Compound, Space group, System, Theory, Strain energy E_s [meV/atom], Average of the two in-plane principal stresses (tension taken as positive) [GPa]
Mo6NiRh intermetallic, #200, "under biaxial strain of +2% in the (110) plane, other dimensions fixed", PET-OMAD-S (machine-learned potential), 19.53, 10.31